DFT results

In the lab, CO2 (solid, Pa-3) shows a density of 1.6 g/cm³ (solid CO2, low temperature).
Q: What does DFT (PBE) give for alpha-cristobalite-like carbon dioxide in P4$_{1}$2$_{1}$2?
A: The cell length a is 4.075 Å, the c-axis lattice parameter is 5.659 Å, the crystal density is 3.110 g/cm^3, the mean NN distance is 1.380 Å and the min. internuclear distance is 1.380 Å.

Task: estimate the r2SCAN meta-GGA result for cubic boron antimonide.
Answer: cell length a 5.257 Å, crystal density 6.062 g/cm^3, mean NN distance 2.276 Å and min. internuclear distance 2.276 Å

Task: estimate the r2SCAN meta-GGA result for Si on the N site (Si$_{\mathrm{N}}$) (site 3 of 3) in Sc$_{5}$InN$_{6}$ in P$\bar{3}$m1 (4.17% Si substitution).
Answer: cell length a 3.239 Å, c-axis lattice parameter 15.85 Å, average distance from the dopant site to its 6 nearest neighbors 2.451 Å and volumetric strain based on volume per atom 2.801 %

Q: What does r2SCAN meta-GGA give for TiZrCN in R3m?
A: The cell length a is 3.177 Å and the c-axis lattice parameter is 30.96 Å.

In experiments on MoSe2 (P63/mmc), a = 3.289, c = 12.92 Å (2H, powder X-ray diffraction).
Q: What does PBE+D3(BJ) give for 2H-molybdenum diselenide?
A: The cell length a is 3.275 Å and the c-axis lattice parameter is 12.71 Å.

Q: What does DFT (PBEsol) give for Si on the P site (Si$_{\mathrm{P}}$) in B$_{2}$NP in R3m (1 in every 7 substituted)?
A: The cell length a is 2.874 Å, the c-axis lattice parameter is 14.60 Å, the average distance from the dopant site to its 4 nearest neighbors is 1.925 Å and the volumetric strain based on volume per atom is -0.052 %.

Task: estimate the DFT (PBE) result for CoCuAl$_{2}$ in Pmc2$_{1}$.
Answer: cell length a 4.057 Å, lattice parameter b 5.083 Å, c-axis lattice parameter 4.941 Å, crystal density 5.751 g/cm^3, mean NN distance 2.467 Å and min. internuclear distance 2.433 Å

Q: What does DFT (PBE) give for Yb4SO3 in Pm-3m?
A: The cell length a is 5.050 Å and the average bond length from S to its 6 closest atoms is 2.525 Å.

Q: What does DFT (PBE) give for Ta$_{5}$NbN$_{3}$ in Cm?
A: The cell length a is 5.308 Å, the lattice parameter b is 9.213 Å, the c-axis lattice parameter is 4.962 Å, the crystal density is 14.23 g/cm^3, the mean NN distance is 2.157 Å and the conventional-cell β is 90.06 deg.

Task: estimate the r2SCAN meta-GGA result for Ta4As3P in C2.
Answer: cell length a 4.829 Å, lattice parameter b 11.62 Å, c-axis lattice parameter 4.829 Å and conventional-cell β 90.19 deg

Task: estimate the DFT (PBE) result for IrPt in C2/m.
Answer: cell length a 9.162 Å, lattice parameter b 2.782 Å, c-axis lattice parameter 4.799 Å, crystal density 21.36 g/cm^3, mean NN distance 2.707 Å and conventional-cell β 99.97 deg

In the lab, CdSe (F-43m) shows a = 6.05 Å (cubic, 300 K).
Task: estimate the DFT (PBEsol) result for zinc-blende cadmium selenide.
Answer: cell length a 6.095 Å